Calculated properties

Task: estimate the HSE06@PBE result for the ordered Mg0.25Zn0.75O (11-20) surface (space group P3m1, #156) (thickness t = 6.5 Å).
Answer: ionization potential 7.40 eV

Q: What does DFT (PBEsol) give for the ordered Mg0.25Zn0.75S (100) surface (space group Pmn2_1, #31) (thickness t = 5.7 Å)?
A: The ionization potential is 6.16 eV.

Q: What does DFT (PBEsol) give for the CdGeN2 (11-20) surface (space group P3m1, #156) (thickness t = 6.6 Å)?
A: The ionization potential is 5.23 eV.

Q: What does DFT (PBE) give for the wurtzite ZnSe (11-20) surface (space group P6_3mc, #186) (thickness t = 11.9 Å)?
A: The ionization potential is 5.71 eV.
As measured, ZnSe (F-43m) has an ionisation energy of 6.76 eV.